First-principles data

Q: What does r²SCAN+rVV10 give for C15H20Cl2NRh (P21/m)?
A: The electrons per atom (filled shells, C 2p) is 2.9, the band centre from the valence band top (filled shells, C 2p) is -5.42 eV, the electrons per atom (filled shells, Cl 3p) is 5.6 and the band centre from the valence band top (filled shells, Cl 3p) is -1.67 eV.

Q: What does HSE06 give for Fr2TlFeO4 (I-4, no. 82)?
A: The sizes of the largest moments within atomic spheres (Fe) is 3.78 μB and the sizes of the largest moments within atomic spheres (O) is 0.13 μB.

Q: What does r²SCAN with spin–orbit coupling give for Sr8Bi4OF2 (I4/mmm)?
A: The valence spin splitting is 0.00 meV, the valence spin splitting coefficient α is 0.00 eV Å, the conduction spin splitting is 0.00 meV and the conduction spin splitting coefficient α is 0.00 eV Å.

Q: What does r2SCAN give for LaWN3 (Pmc2_1, no. 26)?
A: The formation energy is -1.21 eV/atom.